Computed values

r2SCAN meta-GGA predicts that sodium dimolybdate [#2] has a net magnetic moment of 0.00 μB per atom.
r2SCAN+rVV10 predicts that Li4Sr3Si2N6 [#12] has a hole mass in the lightest direction of 0.57 mₑ, a hole mass in the heaviest direction of 9.56 mₑ, a distance from the holes' edge to the other spin's of 0.00 eV and a holes' distance to the next band at their edge of 0.70 eV.